compound  symmetry  case  functional  remark  result
InWBa2O6  Fm-3m  -  r2SCAN  -  average DOS within approximately ±0.4 eV of the Fermi level 0.593 states/eV per atom
B19 RhMo  -  (1 0 0) face, 11.0 Å film  PBEsol  -  surface energy per unit area 2.7 J m⁻²
Cu4La3P4  Immm  neutral Cu monovacancy (V_Cu) (4-fold site), 33-atom cell  HSE06  -  average DOS within approximately ±0.4 eV of the Fermi level 0.290 states/eV per atom
Ru2VMg  P4/mmm  (1 1 0) face, 6.3 Å film  HSE06  -  E_vac − E_F 4.5 eV
SnIn4Ag3  P3m1  In-site Cd (Cd_In) (next to 3 Ag and 9 In), 1 in 16  TASK  doubtful  average DOS within approximately ±0.4 eV of the Fermi level 0.323 states/eV per atom
ZrCaP2  R3m  (11-20) face, 5.7 Å film  r2SCAN  -  surface energy per unit area 1.3 J m⁻²
AuSc4Se3  P2/c  -  PBEsol  without LO-TO splitting  highest phonon wavenumber at q = 0 (without LO–TO splitting) 242 cm-1
Al6Cu3Mn  P3m1  (11-20) face, 6.1 Å film  r2SCAN  -  magnetization M 0.4 μB/atom
HfS3  P21/m  Bi substituting for Hf, 1 in 8  MVS  -  cell spin magnetic moment 0.996 Bohr magnetons; largest atomic spin magnetic moment 0.117 Bohr magnetons
GaInTe3  C2  (1 0 0) face, 12.8 Å film  HISS+SOC  -  calculated bandgap 0.9 eV
RuCoSrGe2  I-4m2  (1 0 0) face, 8.2 Å film  LDA  doubtful: it includes the strain energy of another functional's geometry  surface energy per unit area 1.7 J m⁻²
Sc2Zr3C4  C2/m  (001) surface, 14.1 Å film  HSE06  -  average DOS within approximately ±0.2 eV of the Fermi level 0.389 states/eV per atom
CaLa2Pt2  P4/mbm  (100) surface, 7.9 Å film  PBEsol  -  surface energy per unit area 0.8 J m⁻²
ZnNa2SiSe4  I-4  -  PET-MAD-S 1.6 (machine-learned potential)  -  cell volume per atom 25 Å³/atom
Sc4STe5  P-1  As substituting for Te (site 1 of 3), 1 in 15  r²SCAN+SOC  -  average DOS within approximately ±0.4 eV of the Fermi level 0.234 states/eV per atom
Ta2La2O5Se2  I4/mmm  (1 0 1) face, 4.0 Å film  r2SCAN  -  ⟨d_NN⟩ 2.189 Å; separation of the film's two opposite outermost atomic planes 3.127 Å; min. internuclear distance 1.889 Å